## HfIn2MgO6 (space group R3), neutral In vacancy (site 1 of 2), 40-atom simulation cell, with respect to the elemental phases
PBEsol results
energy of formation: 8.11 eV

## Sn2Al3CoZr3 (space group P31m), neutral Co-on-Sn antisite defect, 27-atom simulation cell, with respect to the elemental phases
PBEsol results
energy of formation: 0.07 eV

## Al2Ga2In3Sb7 (space group Cm), neutral In vacancy (site 2 of 3), 42-atom simulation cell, with respect to the elemental phases
PBEsol+D3 results
remark: doubtful: it includes the strain energy of another functional's geometry
energy of formation: 2.11 eV

## CsMnCl3 (space group Pm-3m), neutral Mn vacancy, 40-atom cell, from the pure elements
r2SCAN results
remark: doubtful: it includes the strain energy of another functional's geometry
energy of formation: 3.88 eV

## Y6SbTe3S2 (space group C2/m), neutral Y interstitial, 36-atom cell, from the pure elements
r2SCAN results
energy of formation: 4.23 eV

## CdTlSbBr6 (space group P312), neutral H in an interstitial position, 27-atom simulation cell, with respect to the elemental phases
BLYP results
remark: doubtful: it includes the strain energy of another functional's geometry
energy of formation: 1.69 eV

## Pd9MnCa2 (space group P4/mmm), neutral Pd vacancy (site 3 of 4), 24-atom simulation cell, with respect to the elemental phases
PBEsol results
energy of formation: 1.19 eV

## ZrTi2CrN4 (space group P4/mmm), neutral Zr vacancy, 32-atom simulation cell, with respect to the elemental phases
r2SCAN+rVV10 results
energy of formation: 4.31 eV

## Rh3ScB4 (space group P63/m), neutral B vacancy (8-fold site), 32-atom simulation cell, with respect to the elemental phases
mBEEF results
remark: doubtful: it includes the strain energy of another functional's geometry
energy of formation: 2.34 eV

## Sn2CaSb (space group P4/mmm), neutral Sn interstitial, 32-atom simulation cell, with respect to the elemental phases
MACE-MPA-0 (machine-learned potential) results
energy of formation: 1.65 eV

## TiSi (titanium monosilicide) (space group Cmcm), neutral Si vacancy, Ti-rich limit, 24-atom supercell
r2SCAN results
energy of formation: 1.16 eV

## SrMgZnGe2 (space group I-4m2), neutral Ge-on-Zn antisite, 25-atom cell, from the pure elements
r2SCAN results
energy of formation: 1.03 eV

## Zn3Sr4Si (space group Pmm2), neutral H in an interstitial position, 32-atom simulation cell, with respect to the elemental phases
PBEsol results
energy of formation: -0.59 eV

## K2SrNiN6O12 (space group Fm-3), neutral K vacancy, 44-atom cell, from the pure elements
PBEsol results
energy of formation: 3.23 eV

## BiPd2Ba5 (space group Fmmm), neutral Ba vacancy (14-fold site), 32-atom simulation cell, with respect to the elemental phases
vdW-DF3-opt2 results
remark: doubtful: it includes the strain energy of another functional's geometry
energy of formation: 0.65 eV

## Ag3LiBr4 (space group I-42m), neutral Li vacancy, 32-atom simulation cell, with respect to the elemental phases
PET-OMAD-S+D3(BJ) (machine-learned potential) results
energy of formation: 2.95 eV